[PBEsol] In2GaAl2N5 (R3m), Pb substituting for In (site 2 of 2), 1 in 6: ΔE_sub = 2.37 eV
[PET-OMat-S (machine-learned potential)] A15 Mo3Si (Pm-3n), As substituting for Si, 1 in 8: ΔE_sub = 1.01 eV
[MS2] ordered W0.5Mo0.5Te2 (P-6m2), point defect Cl_Te (next to 3 Mo), substitution level 1/16 (remark: doubtful: it includes the strain energy of another functional's geometry): ΔE_sub = 0.17 eV
[r²SCAN] Ti3WSi8 (Pm), point defect Sn_Si (next to 4 Si and 4 Ti), substitution level 1/32 (remark: doubtful: it includes the strain energy of another functional's geometry): ΔE_sub = 1.48 eV